First-principles data

formula & space group & system & method & remark & result \\
\hline
one Na atom on a free-standing octahedral (1T) PtSe$_{2}$ monolayer missing one Se atom from the upper face and a nearest Se atom from the lower face & - & as-landed position, N$_{sheet}$ = 46 with PBC & r²SCAN+rVV10 & - & energy of the highest occupied state referenced to the atom-side vacuum level -4.72 eV; LUMO energy relative to the vacuum level on the atom's side -4.23 eV \\
OH-terminated α-quartz SiO$_{2}$(0001) (geminal silanols, 9.7 OH/nm²) & - & etch step (*O)2SiF2 + HCl(g) + H2O(g) → (*O)SiClF2 + *OH + H2O(g) (HCl breaking the Si-O back bond, with H2O as the proton's relay), 1.44 nm² supercell & rev-vdW-DF2//r²SCAN+rVV10 & r2SCAN+rVV10 missed its lab check on barriers; a higher saddle may lie on the way; the saddle covers only a later part of the step; the saddle covers only part of the step & backward barrier from the surface-bound products 0.46 eV \\
monoclinic ZrO$_{2}$ & - & - & PBEsol (partly with r²SCAN force constants) + 3- and 4-phonon and isotope scattering & not checked against measurements; the host's anharmonic force constants fit less well than usual & average phonon scattering rate at 1.5 THz and 300 K 54 ns⁻¹; average phonon scattering rate at 2 THz and 300 K 86 ns⁻¹; average phonon scattering rate at 3 THz and 300 K 170 ns⁻¹; average phonon scattering rate at 4 THz and 300 K 270 ns⁻¹; average phonon scattering rate at 6 THz and 300 K 480 ns⁻¹; average phonon scattering rate at 8 THz and 300 K 710 ns⁻¹ \\
OH-terminated amorphous Al$_{2}$O$_{3}$ (7.2 OH nm⁻²) & - & Cl atom (bonded to In, and to Al of the surface) of intact adsorbed InCl3, 0.90 nm⁻² coverage & r²SCAN ΔSCF on r²SCAN+rVV10 geometries & not checked against measurements; one small patch, and a learned potential made the glass; the surface is metastable, as it has a lower form; a bond of the surface opens & Cl 2p3/2 XPS chemical shift referenced to the Cl atom bonded to In in the free InCl$_{3}$ molecule -2.34 eV; initial-state contribution to the Cl 2p3/2 core-level shift relative to Cl bonded to In in gas-phase InCl$_{3}$ -1.51 eV; final-state contribution to the Cl 2p3/2 core-level shift relative to Cl bonded to In in gas-phase InCl$_{3}$ -0.83 eV \\
SnNi$_{4}$Sc & F$\bar{4}$3m, #216 & r2SCAN lattice parameters and atomic positions & DFT (PBEsol) & - & average carrier speed at the Fermi level 2.58 ×10⁵ m/s \\
rock salt AlN with Cr on 25% of the cation sites & - & stress-free, one quasi-random Al36Cr12N48 cell & r²SCAN+rVV10 & not checked against measurements; an electronic state is unsure & cell length a 4.072 Å \\
bare tungsten(110) versus amorphous SiO$_{2}$, OH coverage 4.1 nm⁻² & - & initial uptake of trimethylaluminium after the inhibitor acetic acid (100 Pa; a layer with a one-molecule gap in each cell wherever it stays), precursor partial pressure 10 Pa & transition-state theory on rev-vdW-DF2//r²SCAN+rVV10 (no better than guessing on published processes) & this method missed its lab check on sticking probabilities; first steps on ideal surfaces, not a film's selectivity; one patch of a glass that a learned potential made; the slab has a lower form; this approach missed its lab check on selectivity; uptake on SiO2 may be too low; uptake on W(110) is rough & log10 of the W(110)/SiO$_{2}$ uptake rate ratio at 150 °C -12.6 \\
Si & - & Ge interstitial (Ge$_\text{i}$), charge 0, atom: Ge with 7 Si at 2.37 to 2.91 Å, part of the defect & HSE06 ΔSCF on r²SCAN geometries & such values missed their lab check; one k-point can split like atoms by about 0.3 eV & Ge 2p core-level binding energy shift relative to substitutional Ge on the Si site in charge state 0 0.00 eV \\
Ru(0001) surface with adsorbed Ru(cyclo[CH$_{2}$CHCHCHCHCH])(CO)$_{3}$ & - & - & rev-vdW-DF2 & some starts fell apart, so it may be short-lived & shortest Ru_ads–Ru_surf distance 2.72 Å; d(C_ads–Ru_surf), shortest 2.06 Å; d(H_ads–Ru_surf), shortest 1.94 Å; d(O_ads–Ru_surf), shortest 2.15 Å; max. Ru-C bond length (adsorbate) 2.27 Å; length of the longest C-C bond within the adsorbed species 1.53 Å \\
amorphous oxide with a metal composition of In:Ga:Zn = 1:1:2 & - & Ga atom (with a share of the trapped electrons; neighbours O at 1.91, 1.91 and 2.02 Å; nearest metal In at 2.86 Å; 1.4 Å from the defect) at an O vacancy (charge 0; the missing O was bonded to 1 In, 1 Ga and 1 Zn; nearest metals Ga at 1.4 Å, In at 1.8 Å, Zn at 2.4 Å, Zn at 3.2 Å and Zn at 3.3 Å) & LAK on r²SCAN geometries & such values missed their lab check; a learned potential made the glass & C_Q (e²qQ/h) of ⁷¹Ga -23.7 MHz; EFG tensor asymmetry 0.70 \\
neutral Cd atom interacting with a neutral Au atom in vacuum & - & lowest-energy electronic solution found, head-on encounter, energy as E$_{CM}$ & scalar-relativistic PBE0 & not checked against measurements & turning-point distance for a collision energy of 1 eV 2.105 Å; turning-point distance for a collision energy of 3 eV 1.981 Å; turning-point distance for a collision energy of 10 eV 1.776 Å; turning-point distance for a collision energy of 30 eV 1.545 Å; turning-point distance for a collision energy of 100 eV 1.265 Å; turning-point distance for a collision energy of 300 eV 1.006 Å \\
aqueous species Ir(OH)$_{2}$(H$_{2}$O)$_{4}$⁺ & - & singlet state, octahedral geometry & ωB97M-V/SMD//B3LYP-D4 with no outer waters & - & intrinsic atomic orbital (IAO) charge of the Ir atom 1.33 e; mean net charge per inner-sphere water molecule in the intrinsic atomic orbital basis 0.20 e; mean q$_{IAO}$ per OH ligand -0.58 e; net atomic charge of the most positive H from IAO population analysis 0.445 e \\
thermal ALD of Rh on Rh(211) from [RhCl(CO)2]2, then Si2H6 & - & doses: 10 Pa for 2 s then 100 Pa for 10 s, with 5 s purges & a mean-field microkinetic model on RPBE//rev-vdW-DF2 (worse than guessing on published processes) & this model missed its lab check; every site acts as a step edge in the model; the model has no sink for the precursor's carbon, so any that stays limits growth; some by-products' volatility is assumed; saturation is unsure, as dense layers rebuild the surface; unlimited, CVD-like growth from an endless supply of gas & net growth per cycle of rhodium at a deposition temperature of 200 °C 74 atoms/nm²; net growth per cycle of rhodium at a deposition temperature of 300 °C 1500 atoms/nm²; net growth per cycle of rhodium at a deposition temperature of 400 °C 25000 atoms/nm² \\
isolated neutral Be–Be atom pair & - & lowest-energy state found, separate α and β spatial orbitals & scalar-relativistic r²SCAN & - & total spin squared ⟨S²⟩ at an interatomic distance of 1.2 Å 2.03; total spin squared ⟨S²⟩ at an interatomic distance of 1.3 Å 2.01; total spin squared ⟨S²⟩ at an interatomic distance of 1.4 Å 2.00; total spin squared ⟨S²⟩ at an interatomic distance of 1.5 Å 2.04; total spin squared ⟨S²⟩ at an interatomic distance of 1.6 Å 2.05; total spin squared ⟨S²⟩ at an interatomic distance of 1.8 Å 2.05 \\
gas-phase protolysis Pt(MeCp)(CH3)3 + N2H4 → Pt(NH2NH)(MeCp)(CH3)2 + CH4 & - & - & transition-state theory with Eckart tunneling on PBE0-D3(BJ)//ωB97X-D3(BJ) & the same calculation in ωB97M-V missed its lab check on rates & decadic logarithm of the reaction rate constant in cm³ per molecule per second at 100 °C in the high-pressure limit -37.8; decadic logarithm of the reaction rate constant in cm³ per molecule per second at 200 °C in the high-pressure limit -33.3; decadic logarithm of the reaction rate constant in cm³ per molecule per second at 300 °C in the high-pressure limit -30.1; decadic logarithm of the reaction rate constant in cm³ per molecule per second at 400 °C in the high-pressure limit -27.9 \\
elementary step PO* → O* + P* on the Ni-terminated (100) surface of δ-phase Ni$_{2}$Si in the b < a < c axis setting & - & - & harmonic transition-state theory on rev-vdW-DF2 & this method missed its lab check on barriers; the surface itself rearranges & log10(k$_{rev}$/s⁻¹) at 300 °C, per site at unit coverages 6.8 \\
RhZrGe & Pnma, #62 & r²SCAN meta-GGA geometry, axes labelled c, a, b from longest to shortest & r²SCAN + Boltzmann transport with a constant relaxation time & this method missed its lab check on Hall coefficients for a constant mean free path & ordinary low-field Hall coefficient R$_{H}$ for B ∥ a at 295 K (negative for electrons) -0.569 ×10⁻¹⁰ m³/C; normal Hall coefficient at 295 K (low field along b, negative for n-type conduction) 2.14 ×10⁻¹⁰ m³/C; 295 K low-field ordinary Hall coefficient (B along c, electrons negative, holes positive) 1.58 ×10⁻¹⁰ m³/C; orientation-averaged normal Hall coefficient at 295 K (low field, negative for n-type conduction) 1.05 ×10⁻¹⁰ m³/C \\
metathesis reaction Co(CH$_{2}$CHCH$_{2}$)(CO)$_{3}$ + AlH$_{3}$ → CoH(CO)$_{3}$ + AlH$_{2}$(CH$_{2}$CHCH$_{2}$) in the gas phase & - & - & transition-state theory with Eckart tunneling on PW6B95-D3(BJ)//ωB97X-D3(BJ) & not checked against measurements & decadic logarithm of the reaction rate constant in cm³ per molecule per second at 100 °C in the high-pressure limit -17.4; decadic logarithm of the reaction rate constant in cm³ per molecule per second at 200 °C in the high-pressure limit -16.5; decadic logarithm of the reaction rate constant in cm³ per molecule per second at 300 °C in the high-pressure limit -15.8; decadic logarithm of the reaction rate constant in cm³ per molecule per second at 400 °C in the high-pressure limit -15.3 \\
NO-covered Ni/Si-terminated NiSi(111) & - & 1.16 nm² surface supercell & RPBE//rev-vdW-DF2 & not checked against measurements; the surface itself rearranges; at best metastable in rev-vdW-DF2 & average adsorption energy per adsorbate at a coverage of 10.4 nm⁻² (negative if bound) -1.11 eV \\
gas-phase oxidative-addition pathway from Ru(CO)$_{3}$ + CH$_{3}$OH to RuH(CH$_{3}$O)(CO)$_{3}$ & - & - & ωB97M-V//ωB97X-D3(BJ) & - & Eckart tunneling coefficient of the highest-lying transition state at 100 °C 1; Eckart tunneling coefficient of the highest-lying transition state at 200 °C 1; Eckart tunneling coefficient of the highest-lying transition state at 300 °C 1; Eckart tunneling coefficient of the highest-lying transition state at 400 °C 1 \\
amorphous oxide with a metal composition of In:Ga:Zn = 1:1:4 & - & In atom (neighbours O at 2.04, 2.15, 2.16, 2.23 and 2.38 Å; nearest metal Zn at 3.08 Å; 2.85 Å from the defect) at interstitial H (charge +1; as a hydroxyl; nearest metals In at 2.5 Å, Zn at 2.5 Å, Zn at 2.5 Å, Zn at 2.7 Å and In at 2.8 Å) & r²SCAN ΔSCF & not checked against measurements; a learned potential made the glass; includes a lasting rearrangement of the glass; without the cell's charged background, about 0.2 eV higher per unit of positive charge & In 3d XPS binding energy shift vs. the mean over In atoms in the defect-free film 0.11 eV \\
non-crystalline InGaZnO$_{4}$ & - & O atom (neighbours Ga at 1.93 Å (which has 5 O), In at 2.22 Å (5 O), In at 2.27 Å (4 O), In at 2.34 Å (6 O); 2.65 Å from the defect) at an O vacancy (charge +1; the missing O was bonded to 1 In and 3 Zn; nearest metals Zn at 2.0 Å, In at 2.1 Å, Zn at 2.2 Å, Zn at 2.5 Å and Zn at 3.4 Å) & LAK on r²SCAN geometries & a learned potential made the glass; it may ionize in a larger cell; this form is never the stable one in HSE06 & s-channel spin population in the atom's projector augmented-wave sphere 0.010 electrons; p-orbital spin population in the atom's PAW sphere 0.053 electrons \\
Al(CH3CH(CH2)CH3)2 adsorbed on Al-terminated γ-TiAl(110) & - & - & optB88-vdW//rev-vdW-DF2 & the same calculation in rev-vdW-DF2 missed its lab check; some starts fell apart, so it may be short-lived & E$_{form}$ (ref. Al(s), CH$_{4}$(g), H$_{2}$(g)) 3.78 eV \\
intermediate in the gas-phase ligand metathesis NiCl$_{2}$ + Al(CH$_{3}$)$_{3}$ → Ni(CH$_{3}$)Cl + Al(CH$_{3}$)$_{2}$Cl & - & S = 1, with both the original and the newly formed bonds & PW6B95-D3(BJ)//ωB97X-D3(BJ) (ωB97X-V for some structures) & not checked against measurements & H$_{rel}$ (298 K, separated reactants as zero) -145.9 kJ/mol \\